## LuCoAl2 (Cmcm)
GGA-PBEsol results
E_f: -0.5 eV atom⁻¹

## orthorhombic perovskite YGaO3
GGA-PBEsol results
E_f: -2.9 eV atom⁻¹

## In2SSe2 (Cc)
PBEsol+D3(BJ) results
remark: doubtful: it includes the strain energy of another functional's geometry
E_f: -0.5 eV atom⁻¹

## C2H6Zn (P2_1/c)
r2SCAN+rVV10 results
E_f: -0.1 eV atom⁻¹

## Hf2TaB6 (P6/mmm)
SCAN results
E_f: -0.9 eV atom⁻¹

## W4Ag (I4/m)
r2SCAN+SOC results
E_f: 0.5 eV atom⁻¹

## wurtzite InSb
RPA@r2SCAN results
E_f: -0.2 eV atom⁻¹
experiment: InSb (cubic, F-43m): formation enthalpy = -30.5 kJ/mol (298 K)

## TiZrTaSe6 (P3m1)
BEEF-vdW results
E_f: -1.0 eV atom⁻¹

## C2H10N2OS3W (P2_1/c)
rSCAN results
remark: doubtful: it includes the strain energy of another functional's geometry
E_f: -0.5 eV atom⁻¹

## BaCaTaNbO6 (F-43m)
LDA results
E_f: -3.3 eV atom⁻¹

## Cd2LaPt (Cmcm)
AM05 results
remark: doubtful: it includes the strain energy of another functional's geometry
E_f: -0.6 eV atom⁻¹

## Cd4MgSTe4 (R3m)
r²SCAN results
E_f: -0.7 eV atom⁻¹